LDA predicts that TiNb4Pt3 [Cmmm, no. 65] (remark: doubtful: it includes the strain energy of another functional's geometry) has an E_form of -0.5 eV atom⁻¹.
PBEsol predicts that NbCo2Si [Fm-3m] has an E_form of -0.4 eV atom⁻¹.